DFT results

When a complex of interstitial oxygen and interstitial oxygen in cubic Y2O3 (space group Ia-3, cubic) (net charge 0 e) is calculated with DFT (r2SCAN) (remark: such values missed their lab check, which had only other elements), the ΔE_B(Y 3d) w.r.t. perfect bulk (initial-state approx., 1 atom, 1.6 Å from defect center) is 0.15 eV, the ΔE_B(Y 3d) w.r.t. perfect bulk (initial-state approx., 1 atom, 2.4 Å from defect center) is 0.14 eV, the ΔE_B(Y 3d) w.r.t. perfect bulk (initial-state approx., 1 atom, 2.5 Å from defect center) is -0.06 eV, the ΔE_B(Y 3d) w.r.t. perfect bulk (initial-state approx., 1 atom, 3.4 Å from defect center) is -0.25 eV and the ΔE_B(Y 3d) w.r.t. perfect bulk (initial-state approx., 1 atom, 3.8 Å from defect center) is 0.07 eV.